DFT results

HSE06-D3//r²SCAN+rVV10 gives SiH3(NMe2) adsorbed on AlN(0001), with NH2 on three in four of the top Al atoms and NH3 on the rest (1.00 intact molecules per nm²) (remark: not checked against measurements; the slab has an unscreened polarization field) an adsorbate binding energy E$_{b}$ (more negative = stronger binding) of -0.53 eV.